Computed values

Mg2LaBiO6 (R3, no. 146) / PBEsol / minimum optical phonon frequency ω_min at the Γ point (imaginary modes negative): 117.8 1/cm / mean clamped-ion dielectric constant: 5.064 / direction-averaged n(0): 2.250
Mg4NiO5 (C2/m), spins up-up-down / PBEsol+SOC / largest single-site spin moment (m_max): 1.520 μ_B / maximum absolute local orbital moment: 0.131 μ_B / relative energy E_rel (ferromagnetic start = 0): 8.090 meV per Ni atom
Hf3IrHg2Al3 (P-62m, no. 189), at a pressure of 12 GPa / vdW-DF2 / density of states N(E) averaged over approximately EF ± 0.2 eV: 0.326 states/eV per atom
LaPtAuAl2 (P4/nmm, no. 129) / r2SCAN / average volume per atom: 20 Å³/atom
MnTiF6 (Fm-3m), -1.5% biaxial strain in the (111) plane / LDA / net magnetization: 0.6 μ_B/atom
Pt3Ni5Ge3Si5 (Cm, no. 8), at a pressure of 3 GPa / LDA / density of states N(E) averaged over approximately EF ± 0.4 eV: 0.313 states/eV per atom
AgCoCu2Al6 (P3m1, no. 156) / r2SCAN / calculated bandgap energy: 0.0 eV
NbAg7 (Fm-3m) / WC / minimum optical phonon frequency ω_min at the Γ point (imaginary modes negative): 71.32 1/cm
Pt4CuAl3 (Pmmm, no. 47), at a pressure of 1.5 GPa / PBEsol / unit-cell parameter a: 3.545 Å / b-axis lattice constant: 3.951 Å / lattice constant c: 7.896 Å / mass per unit volume: 13.88 g cm⁻³ / mean distance to the closest neighbouring atom: 2.619 Å / average distance from the Pt site to its first coordination shell: 2.714 Å
CdTiN2 (I-42d, no. 122), in the unit cell of ZnTiN2 / PBEsol / mean distance to the closest neighbouring atom: 1.914 Å / mean Cd-site bond distance (CN = 4): 2.114 Å
Y2CoMnCSi2 (Cm, no. 8) / PBEsol+DMFT / calculated bandgap energy: 0.0 eV
Bi2STe2 (Cm) / r2SCAN+D3(BJ) / mass per unit volume: 7.411 g cm⁻³ / mean distance to the closest neighbouring atom: 2.814 Å / unit-cell parameter a: 15.40 Å / b-axis lattice constant: 4.185 Å / lattice constant c: 9.838 Å / ∠(a, c) of the conventional cell: 94.68 degrees; vs measured: Bi2STe2 (tetradymite, R-3m): density = 7.3 g/cm³
B1 CaS / r2SCAN / hole effective mass (harmonic mean over directions): 0.523 mₑ
Ge4S2SeTe (R3m, no. 160) / r2SCAN / electron band mass: 0.27 mₑ
Cu2HgSnSSe3 (Amm2, no. 38) / SCAN (remark: doubtful: it includes the strain energy of another functional's geometry) / E_f: -0.3 eV per atom
C2N2S2Se (Pnma, no. 62), +2.4% (001) biaxial strain / HSE06+D3(BJ) / calculated bandgap energy: 3.2 eV
Fe6SnSi (P4/mmm), +3.6% uniaxial strain along [110], other dimensions held / PBEsol+DMFT / long-time d-shell moment in the paramagnet (maximum over sites): 2.440 μ_B / largest instantaneous d-electron local moment: 2.666 μ_B
SiF4 (C2/c, no. 15), (001) biaxial strain, ε∥ = +2%, ε⊥ = 0 / vdW-DF-C09 / ΔE vs. the undeformed cell: 1.841 meV atom⁻¹ / mean in-plane stress (negative in compression): 1.156 GPa
KCN (Cc, no. 9), at a pressure of 0.5 GPa / PET-OMAD-S (machine-learned potential) (remark: doubtful: it relaxed to a cell whose proportions differ from the given one's by over 8%) / G_VRH: 4.37 GPa / E_VRH: 12.04 GPa / Poisson's ratio (Hill): 0.378 / longitudinal acoustic velocity (polycrystalline average): 3.672 km/s / polycrystalline transverse sound velocity: 1.625 km/s / θD from the mean sound velocity: 195.5 K; vs measured: KCN (NaCl structure, Fm-3m) at ambient pressure: Debye temperature = 123 K (from elastic constants, from measured elastic constants)
C12H8N2Se4 (P-1, no. 2) / DD-RSH-CAM / calculated bandgap energy: 1.7 eV
chalcopyrite CdSnAs2 (I-42d), -1.5% biaxial strain in the (001) plane / mBEEF / calculated bandgap energy: 0.0 eV; vs measured: unstrained CdSnAs2 (chalcopyrite, I-42d): band gap = 0.26 eV (298 K)
C8H18N2O4 (C2/m, no. 12), at a pressure of 3 GPa / r2SCAN+D3(BJ) / minimum optical phonon frequency ω_min at the Γ point (imaginary modes negative): -80.69 1/cm
Sc6HfZr (Pmm2, no. 25) / PBEsol / density of states N(E) averaged over approximately EF ± 0.2 eV: 1.690 states/eV per atom
MnCo7 (P4/mmm, no. 123) / HSE06 / density of states N(E) averaged over approximately EF ± 0.4 eV: 0.299 states/eV per atom / spin polarisation in the vicinity of the Fermi level: -26.98 % / largest single-site spin moment (m_max): 4.153 μ_B